Crystal & Symmetry & Case & Functional & Result \\
\hline
V$_6$WFe & Amm2, No. 38 & (001) biaxial strain, ε = +1% & DFT-r2SCAN & density of states within about 0.2 eV of the Fermi energy 1.021 states/eV per atom; total energy per atom referenced to zero strain 1.883 meV atom⁻¹; mean in-plane normal stress in the tension-positive convention 2.536 GPa \\
CsTcI$_6$ & R$\bar{3}$m, No. 166 & - & DFT-r2SCAN & density of states within about 0.2 eV of the Fermi energy 1.502 states/eV per atom \\
TiB & Pnma, No. 62 & - & optB88-vdW & density of states within about 0.2 eV of the Fermi energy 0.530 states/eV per atom \\
Ta$_2$GaSe$_2$ & R$\bar{3}$m, No. 166 & - & r²SCAN+D3(BJ) & density of states within about 0.2 eV of the Fermi energy 0.426 states/eV per atom \\